{"formula": "Co2Fe6Pt", "sg": "Immm", "xc": "EAM (force field)", "remark": "doubtful: the cell and its end members may not have kept one structure", "excess enthalpy over a mechanical mixture of I4/mmm Co8Pt and I4/mmm Fe8Pt [meV per atom]": -7.230}